DFT results

crystal  symmetry  case  functional  remark  result
Pb3O2(OH)2  P-421c  (101) surface, against: GaAs  band alignment (HSE06, as a correction to r2SCAN+rVV10)  -  HSE06 conduction band offset relative to GaAs for the most stable surface 2.26 eV; HSE06 valence band offset (hole barrier) from GaAs at the most stable surface -0.06 eV; barrier height min(Φ$_e$, Φ$_h$) from GaAs at the HSE06 level -0.06 eV
GaCl3  C2/m  (20-1) surface, against: GaAs  band alignment (HSE06, as a correction to r2SCAN+rVV10)  about 0.4 eV more on a face of like energy  HSE06 conduction band offset relative to GaAs for the most stable surface 0.31 eV; barrier height min(Φ$_e$, Φ$_h$) from GaAs at the HSE06 level 0.31 eV